- V₂MoO₈ in Cmm2: DFT-r2SCAN maximum distance from V to its first-shell neighbors 2.007 Å
- Mg2V2O7 in P-1, +1% uniaxial strain along [010]: DFT-HSE06 maximum distance from V to its first-shell neighbors 1.800 Å, mean ε_trans -0.291 %
- V₅B₆ in Cmmm: DFT-r2SCAN maximum distance from V to its first-shell neighbors 2.352 Å
- Nb₃VAs₄Te₄ in C2, P = 6 GPa: DFT-r2SCAN maximum distance from V to its first-shell neighbors 3.050 Å, volume change -6.202 %